According to r²SCAN, the (105) facet of tetragonal SrCu2Ga8 [I4/mmm, No. 139] has a work function Φ of 4.12 eV.

Experiment gives InBr3 (C2/m) a density of 4.74 g/cm³ (298 K) and a cohesive energy of 2.59 eV per atom (heats of formation). According to r²SCAN, rhombohedral indium(III) bromide (InBr3) [R-3m, No. 166] has a ρ of 3.37 g/cc, a formation energy with respect to competing phases of 14 meV/atom and a crystal binding energy relative to isolated atoms of 2.61 eV/atom.

At the Boltzmann equation in PET-MAD, on a structure that the potential relaxed and DFT didn't level, orthorhombic Ca2BeSb2 [Ibam, No. 72] (temperature: 300, grain: 50) shows an average lattice thermal conductivity at room temperature for a grain size of 50 nm (BTE, machine-learning potential) of 2.00 W/(m K).

At the r²SCAN level, the (105) facet of orthorhombic Sc4HfN5 [Immm, No. 71] shows a surface formation energy of 1.47 J m-2.